At the CCSD(T)//ωB97X-D3(BJ) level, cleavage of the AlClBr–Cl bond in gas-phase AlCl2Br (remark: not checked against measurements) shows a bond dissociation energy at 0 K of 4.93 eV. According to B2GP-PLYP-D3(BJ)//ωB97X-D3(BJ), the gas-phase bond fission of Nb(O)H$_{2}$ yielding Nb(O)H + H (remark: not checked against measurements) has a bond dissociation energy at 0 K of 2.84 eV. At the PBE0-D3(BJ)//ωB97X-D3(BJ) level, the gas-phase bond fission of CFBrI$_{2}$ yielding CFBrI + I (remark: not checked against measurements) shows a bond dissociation energy at 0 K of 1.76 eV. At the r2SCAN-D4//ωB97X-D3(BJ) level, the gas-phase dissociation Ru(cod) → Ru + cod (cod: 1,5-cyclooctadiene) (remark: not checked against measurements; an atom's spin-orbit lowering may be too small) shows a bond dissociation energy at 0 K of 3.29 eV.